DFT results

gas-phase ligand exchange CuI + SiH3N(CH3)2 → Cu(N(CH3)2) + SiH3I by ωB97M-V//ωB97X-D3(BJ) (remark: not checked against measurements) => reaction enthalpy at 298 K 167.0 kJ/mol, Gibbs energy of reaction at 100 °C and 1 bar 165.1 kJ/mol, Gibbs energy of reaction at 200 °C and 1 bar 164.4 kJ/mol, Gibbs energy of reaction at 300 °C and 1 bar 163.7 kJ/mol, Gibbs energy of reaction at 400 °C and 1 bar 162.9 kJ/mol
a-Al2O3 with an OH site density of 7.2 sites/nm², reaction Mo(CO)6 → Mo(CO)5* + CO at a full inhibitor layer of trichloro(propyl)silane (bound by Si(nPr)Cl3 + H* → SiC3H7Cl2* + HCl; 2.7 per nm²), less one molecule per cell,, 1.11 nm² cell, gas at 10 Pa by transition-state theory on optB88-vdW//r2SCAN+rVV10 (remark: not checked against measurements; an unconfirmed saddle; one patch of a glass that a learned potential made; the slab has a lower form; with estimated vibrations) => Arrhenius activation energy of the reaction from the adsorbed state (250 °C) 1.52 eV, log10 of the rate constant of the reaction from the adsorbed state in s⁻¹ (250 °C) -2.9, log10 of the reverse rate constant in s⁻¹ (250 °C) 6.9, log10 of the reaction probability per collision (250 °C) -10.4
wurtzite GaN, gallium self-interstitial, net spin 0 μB at charge +3 and 1 μB at charge +2 by HISS (remark: such values missed their lab check) => relaxation energy (charge +3, from the geometry of charge +2) 0.86 eV, Huang Rhys factor (charge +3, from the geometry of charge +2) 26, effective phonon energy (charge +3, along the +3/+2 configuration coordinate) 29 meV, relaxation energy (charge +2, from the geometry of charge +3) 0.94 eV, Huang Rhys factor (charge +2, from the geometry of charge +3) 27, effective phonon energy (charge +2, along the +3/+2 configuration coordinate) 31 meV
H–N bond cleavage in adsorbed NH on Rh(111), leaving H* and N* by RPBE//rev-vdW-DF2 (remark: not checked against measurements) => reaction energy (each species adsorbed separately) 0.13 eV
cubic AlRu in Pm-3m, step running along the [1-10] direction on the (110) facet, unreconstructed, one layer high, from the vicinal (3 3 -1) surface with terraces 8.9 Å wide, lowest-energy edge termination in PBEsol at midway chemical potentials, whose least coordinated atom is Al with 7 neighbours, with 0.5 more Al atoms per period than the crystal and its terraces would have, for the Ru atom with 10 neighbours within 3.09 Å by DFT (PBEsol) => outward displacement from the bulk site (normal to the vicinal surface) -0.04 Å, mean change in its bond lengths from the bulk -0.7 %, centre of its occupied d states (relative to the Fermi level) -1.87 eV
cubic Cu in Fm-3m, freestanding 1.24 nm (111) film, 6 atomic layers, with 9 O atoms/nm² adsorbed in an ordered layer on the top face, 300 K, current along [10-1] by PBEsol on rescaled r2SCAN geometries (remark: not checked against measurements; functionals differ widely on its moments) => ballistic conductance per width (Fermi level shifted by -0.2 eV) 11.4 G₀/nm, ballistic conductance per width (Fermi level shifted by -0.1 eV) 12.0 G₀/nm, ballistic conductance per width (Fermi level shifted by +0.1 eV) 11.9 G₀/nm, ballistic conductance per width (Fermi level shifted by +0.2 eV) 13.5 G₀/nm
NO on Si(100)-(2×1) bearing an OH–H pair on every dimer in the same-side (non-alternating) arrangement along the row, coverage 0.85 per nm², reacted: its N on 2 Si, its O on 1 Si, inserted into a surface bond, and in the surface 2 Si-Si bonds opened by ωB97M-V//r2SCAN+rVV10 (remark: not checked against measurements; other products may be lower) => reactive adsorption energy from the gas (negative if exothermic) -1.69 eV
dissociative electron attachment to gas-phase RuH2(PF3)4 yielding RuH(PF3)4⁻ + H by r2SCAN-D4//ωB97X-D3(BJ) (remark: not checked against measurements) => thermochemical threshold energy at 0 K -0.24 eV
fluorinated (-111) facet of m-ZrO2 carrying 18.0 F per square nanometre, ligand transfer F* + TiCl4 → Cl* + TiFCl3, which hands Cl to a top Zr atom (originally bonded to 5 F and 3 O), 1.33 nm² cell by ωB97M-V//r2SCAN+rVV10 (remark: not checked against measurements; other bonds change too; the product has a lower form; the starting site has a lower form; the surface is metastable, as it has a lower form) => reaction energy (from the separated reactants to the separated products) 0.94 eV, desorption energy of the gaseous product 1.51 eV
gaseous Bi(SH), name: (sulfanyl)bismuth by binary-encounter-Bethe (BEB) theory on Hartree-Fock orbitals with an ωB97M-V threshold (remark: not checked against measurements) => peak total electron-impact ionization cross section 9.47 Å², electron energy at the peak of the ionization cross section 52 eV
zinc-blende InP in F-43m, substitutional molybdenum on the indium site by DD-RSH-CAM => zero phonon line (hole capture at charge 0) 1.01 eV, relaxation energy (hole capture at charge 0) 0.24 eV, mean phonon energy (hole capture at charge 0) 29 meV, lower bound on the Huang Rhys factor (hole capture at charge 0) 8.4, classical barrier to nonradiative capture (hole capture at charge 0) 0.62 eV, emission peak if radiative (hole capture at charge 0) 0.77 eV
GaEt3 adsorbed on bare TiN(111), ending in Ti, coverage 1.08 per nm², intact by rev-vdW-DF2 (remark: the same calculation in r2SCAN+rVV10 missed its lab check; at best metastable, as a reacted form is lower in r2SCAN+rVV10) => adsorption energy (negative if bound) -2.44 eV
gas-phase reaction [AlF3]2 → 2 AlF3 by ωB97M-V//PBE0-D3(BJ) => dissociation enthalpy at 298 K 202.2 kJ/mol, Gibbs energy of reaction at 298 K and 1 bar 153 kJ/mol, Gibbs energy of reaction at 500 K and 1 bar 118 kJ/mol, Gibbs energy of reaction at 700 K and 1 bar 84 kJ/mol
gas-phase ion-pair formation e⁻ + ScHEt2 → ScHEt⁺ + C2H5⁻ + e⁻ by PBE0-D3(BJ)//ωB97X-D3(BJ) (remark: not checked against measurements) => thermochemical threshold energy at 0 K 9.02 eV
amorphous InGaO_x (In/Ga = 3/1), O atom (neighbours Ga at 1.83 Å (which has 4 O), Ga at 1.87 Å (4 O), In at 2.27 Å (6 O); 2.13 Å from the defect) at an O vacancy (charge +2; the missing O was bonded to 1 In and 2 Ga; nearest metals Ga at 2.0 Å, Ga at 2.1 Å, In at 2.2 Å, Ga at 3.2 Å and In at 3.2 Å), 1 eV broadening, energy scale calibrated to ZnO's measured peak by r2SCAN with half a core hole (remark: such values missed their lab check; a learned potential made the glass) => onset of the O K-edge absorption (where the cross-section reaches 0.25 Mb) 532.06 eV, centroid of the O K-edge absorption (over 528 to 548 eV) 538.81 eV, peak energy of the O K-edge absorption (1st of 4 peaks) 534.8 eV, peak energy of the O K-edge absorption (2nd of 4 peaks) 536.2 eV, peak energy of the O K-edge absorption (3rd of 4 peaks) 539.8 eV, peak energy of the O K-edge absorption (4th of 4 peaks) 545.9 eV
zinc-blende GaP in F-43m, substitutional nitrogen on the phosphorus site complexed with a hydrogen interstitial, in its lowest form at each charge by DD-r2SCAN (remark: not checked against measurements) => transition level above valence band (0/-1) 1.83 eV, pressure coefficient of the transition level's height above the valence band (0/-1) -75 meV/GPa, pressure coefficient of the transition level's depth below the conduction band (0/-1) 57 meV/GPa
a 5-atom Mo cluster on bare monoclinic HfO2(-111), lowest form found, unreacted with the surface by r2SCAN+rVV10 (remark: this method missed its lab check) => energy per atom relative to the bulk metal 2.44 eV, binding energy per atom against free atoms (positive if bound) 3.55 eV, energy to split into adsorbed clusters of 3 and 2 atoms 3.10 eV
subsurface interstitial O under the Al(111) surface, 2.0 O atoms/nm², most stable site up to 2.15 Å deep by RPBE on rescaled rev-vdW-DF2 geometries (remark: the same calculation in rev-vdW-DF2 missed its lab check on pure metals) => absorption energy (O taken from gaseous H2O minus H2, negative if exothermic) -0.72 eV, energy relative to O on the surface 0.86 eV
InGaZnO4 (R3m) with Ta on 11.1% of the Ga sites (1.4×10²¹ cm⁻³), crystal with Ga and Zn in separate layers, periodic array of neutral dopants, at the undoped r2SCAN lattice, no spin-orbit coupling by LAK on r2SCAN geometries (remark: not checked against measurements) => Fermi level above the conduction band edge 1.770 eV
Te⁻ + SH dissociation channel of gaseous Te(SH)⁻ by ωB97M-V//ωB97X-D3(BJ) (remark: not checked against measurements) => dissociation energy at 0 K 2.36 eV
amorphous InGaO_x (In/Ga = 1/1), In atom (bonded to 5 O; 3.99 Å from the defect) at interstitial H (charge -1; as a hydroxyl; nearest metals Ga at 2.3 Å, In at 2.5 Å, In at 2.8 Å, In at 3.1 Å and In at 3.4 Å) by r2SCAN meta-GGA (remark: such values missed their lab check, which had only other elements; a learned potential made the glass; metals trap two of the electrons, and in HSE06 such forms are almost never as stable as charge +1; includes a lasting rearrangement of the glass) => quadrupole coupling C_Q of ¹¹⁵In 176 MHz, field-gradient asymmetry η 0.77
zircon-type ZrSiO4, hydrogen diffusing interstitially, path: the lowest for long-range travel along one line, charge +1 by r2SCAN meta-GGA (remark: not checked against measurements) => migration barrier at a hydrostatic volume change of -1.5% 0.368 eV, migration barrier at a hydrostatic volume change of +1.5% 0.375 eV, migration barrier at -2% biaxial strain in the (001) plane 0.343 eV, migration barrier at +2% biaxial strain in the (001) plane 0.404 eV, migration barrier at -1% strain under uniaxial stress along [100] in the most favourable orientation 0.395 eV, migration barrier at +1% strain under uniaxial stress along [100] in the most favourable orientation 0.410 eV
GaN (wurtzite), Be content 4.17% and Ti content 4.17% of cation sites, stress-free, one quasi-random Ga44Be2Ti2N48 cell by r2SCAN+rVV10 => mean Bader charge of Ga 1.66 e, mean Bader charge of Be 1.73 e, mean Bader charge of Ti 2.05 e, mean Bader charge of N -1.68 e
non-crystalline In–Ga–Zn oxide with [In]:[Ga]:[Zn] = 2:2:1, O atom (bonded to 1 In and 2 Ga at 1.83 to 2.16 Å), defect-free, quenched sample 6 by HSE06 on r2SCAN geometries (remark: such values missed their lab check; a learned potential made the glass) => quadrupole coupling C_Q of ¹⁷O 3.83 MHz